First-principles data

a-Zr0.54Ni0.21Cu0.17Si0.08
functional: r2SCAN
remark: a learned potential made the glass
harmonic heat capacity at 100 K: 0.220 kJ/(kg K)
harmonic heat capacity at 150 K: 0.272 kJ/(kg K)
harmonic heat capacity at 200 K: 0.296 kJ/(kg K)
harmonic heat capacity at 250 K: 0.308 kJ/(kg K)
harmonic heat capacity at 300 K: 0.316 kJ/(kg K)
harmonic heat capacity at 400 K: 0.324 kJ/(kg K)

non-crystalline Ge0.28Se0.72
functional: r2SCAN+rVV10
remark: a learned potential made the glass
harmonic heat capacity at 500 K: 0.316 kJ/(kg K)
harmonic heat capacity at 600 K: 0.318 kJ/(kg K)

amorphous Si41B34Na25 oxide
functional: r2SCAN+rVV10
remark: a learned potential made the glass
harmonic heat capacity at 500 K: 1.08 kJ/(kg K)
harmonic heat capacity at 600 K: 1.15 kJ/(kg K)

an amorphous solid of 21.0% Se, 79.0% Te by atoms
functional: r2SCAN+rVV10
remark: a learned potential made the glass
harmonic heat capacity at 100 K: 0.178 kJ/(kg K)
harmonic heat capacity at 150 K: 0.195 kJ/(kg K)
harmonic heat capacity at 200 K: 0.202 kJ/(kg K)
harmonic heat capacity at 250 K: 0.206 kJ/(kg K)
harmonic heat capacity at 300 K: 0.208 kJ/(kg K)
harmonic heat capacity at 400 K: 0.210 kJ/(kg K)

non-crystalline Al0.5Mg0.4Si0.1O1.35
functional: r2SCAN+rVV10
remark: a learned potential made the glass
harmonic heat capacity at 500 K: 1.04 kJ/(kg K)
harmonic heat capacity at 600 K: 1.09 kJ/(kg K)

non-crystalline Si0.7Ge0.3O2
functional: r2SCAN+rVV10
remark: a learned potential made the glass; the cells have voids
harmonic heat capacity at 100 K: 0.243 kJ/(kg K)
harmonic heat capacity at 150 K: 0.370 kJ/(kg K)
harmonic heat capacity at 200 K: 0.474 kJ/(kg K)
harmonic heat capacity at 250 K: 0.561 kJ/(kg K)
harmonic heat capacity at 300 K: 0.633 kJ/(kg K)
harmonic heat capacity at 400 K: 0.743 kJ/(kg K)

non-crystalline AlSiOxNy (Al:Si = 74:26, O:N = 57:43)
functional: r2SCAN+rVV10
remark: a learned potential made the glass
harmonic heat capacity at 500 K: 0.995 kJ/(kg K)
harmonic heat capacity at 600 K: 1.06 kJ/(kg K)

amorphous As28Te65Se7
functional: r2SCAN+rVV10
remark: a learned potential made the glass
harmonic heat capacity at 500 K: 0.225 kJ/(kg K)
harmonic heat capacity at 600 K: 0.226 kJ/(kg K)

non-crystalline Si–N–H (41.5 at.% Si, 53.5 at.% N and 5 at.% H, mass density 2.8 g cm⁻³)
functional: r2SCAN+rVV10
remark: a learned potential made the glass
harmonic heat capacity at 500 K: 0.995 kJ/(kg K)
harmonic heat capacity at 600 K: 1.07 kJ/(kg K)

non-crystalline Al0.8P0.2O1.7
functional: r2SCAN+rVV10
remark: a learned potential made the glass
harmonic heat capacity at 500 K: 0.993 kJ/(kg K)
harmonic heat capacity at 600 K: 1.05 kJ/(kg K)

Nb2O5-TiO2-Ta2O5 glass (molar ratio 41.6:54:4.4)
functional: r2SCAN+rVV10
remark: a learned potential made the glass
harmonic heat capacity at 500 K: 0.613 kJ/(kg K)
harmonic heat capacity at 600 K: 0.636 kJ/(kg K)

amorphous Si57B23La20 oxide
functional: r2SCAN+rVV10
remark: a learned potential made the glass
harmonic heat capacity at 500 K: 0.732 kJ/(kg K)
harmonic heat capacity at 600 K: 0.777 kJ/(kg K)

amorphous Hf65Zr35 oxide
functional: r2SCAN+rVV10
remark: a learned potential made the glass
harmonic heat capacity at 100 K: 0.130 kJ/(kg K)
harmonic heat capacity at 150 K: 0.196 kJ/(kg K)
harmonic heat capacity at 200 K: 0.248 kJ/(kg K)
harmonic heat capacity at 250 K: 0.287 kJ/(kg K)
harmonic heat capacity at 300 K: 0.315 kJ/(kg K)
harmonic heat capacity at 400 K: 0.351 kJ/(kg K)

non-crystalline Si0.19C0.53O0.09H0.19 (mass density 2.348 g cm⁻³)
functional: r2SCAN+rVV10
remark: a learned potential made the glass
harmonic heat capacity at 100 K: 0.203 kJ/(kg K)
harmonic heat capacity at 150 K: 0.368 kJ/(kg K)
harmonic heat capacity at 200 K: 0.527 kJ/(kg K)
harmonic heat capacity at 250 K: 0.677 kJ/(kg K)
harmonic heat capacity at 300 K: 0.812 kJ/(kg K)
harmonic heat capacity at 400 K: 1.04 kJ/(kg K)

amorphous Nb57Ti43 oxide
functional: r2SCAN+rVV10
remark: a learned potential made the glass
harmonic heat capacity at 500 K: 0.653 kJ/(kg K)
harmonic heat capacity at 600 K: 0.677 kJ/(kg K)

non-crystalline B0.55Si0.45O1.725
functional: r2SCAN+rVV10
remark: a learned potential made the glass; the cells have voids
harmonic heat capacity at 500 K: 1.08 kJ/(kg K)
harmonic heat capacity at 600 K: 1.17 kJ/(kg K)

non-crystalline SiAlBSrOxNy (Si:Al:B:Sr = 58:15:14:13, O:N = 50:50)
functional: r2SCAN+rVV10
remark: a learned potential made the glass
harmonic heat capacity at 100 K: 0.215 kJ/(kg K)
harmonic heat capacity at 150 K: 0.348 kJ/(kg K)
harmonic heat capacity at 200 K: 0.466 kJ/(kg K)
harmonic heat capacity at 250 K: 0.567 kJ/(kg K)
harmonic heat capacity at 300 K: 0.652 kJ/(kg K)
harmonic heat capacity at 400 K: 0.780 kJ/(kg K)

non-crystalline Zn0.49Ga0.25Zr0.2In0.06O1.355
functional: r2SCAN+rVV10
remark: a learned potential made the glass
harmonic heat capacity at 100 K: 0.214 kJ/(kg K)
harmonic heat capacity at 150 K: 0.310 kJ/(kg K)
harmonic heat capacity at 200 K: 0.383 kJ/(kg K)
harmonic heat capacity at 250 K: 0.437 kJ/(kg K)
harmonic heat capacity at 300 K: 0.475 kJ/(kg K)
harmonic heat capacity at 400 K: 0.524 kJ/(kg K)

a-Ni0.5Y0.5
functional: r2SCAN
remark: a learned potential made the glass
harmonic heat capacity at 500 K: 0.333 kJ/(kg K)
harmonic heat capacity at 600 K: 0.335 kJ/(kg K)

a-Co0.71Ta0.2Hf0.09
functional: r2SCAN
remark: a learned potential made the glass
harmonic heat capacity at 100 K: 0.164 kJ/(kg K)
harmonic heat capacity at 150 K: 0.208 kJ/(kg K)
harmonic heat capacity at 200 K: 0.230 kJ/(kg K)
harmonic heat capacity at 250 K: 0.241 kJ/(kg K)
harmonic heat capacity at 300 K: 0.248 kJ/(kg K)
harmonic heat capacity at 400 K: 0.255 kJ/(kg K)

non-crystalline Ge0.28Se0.49S0.23
functional: r2SCAN+rVV10
remark: a learned potential made the glass
harmonic heat capacity at 500 K: 0.364 kJ/(kg K)
harmonic heat capacity at 600 K: 0.368 kJ/(kg K)

a-Nb0.3Cu0.2Ni0.2Ti0.15Zr0.15
functional: r2SCAN
remark: a learned potential made the glass
harmonic heat capacity at 500 K: 0.334 kJ/(kg K)
harmonic heat capacity at 600 K: 0.336 kJ/(kg K)

non-crystalline SiBOxNy (Si:B = 51:49, O:N = 74:26)
functional: r2SCAN+rVV10
remark: a learned potential made the glass
harmonic heat capacity at 100 K: 0.266 kJ/(kg K)
harmonic heat capacity at 150 K: 0.420 kJ/(kg K)
harmonic heat capacity at 200 K: 0.558 kJ/(kg K)
harmonic heat capacity at 250 K: 0.680 kJ/(kg K)
harmonic heat capacity at 300 K: 0.785 kJ/(kg K)
harmonic heat capacity at 400 K: 0.954 kJ/(kg K)

non-crystalline SiBaLaOxNy (Si:Ba:La = 70:20:10, O:N = 84:16)
functional: r2SCAN+rVV10
remark: a learned potential made the glass
harmonic heat capacity at 500 K: 0.619 kJ/(kg K)
harmonic heat capacity at 600 K: 0.652 kJ/(kg K)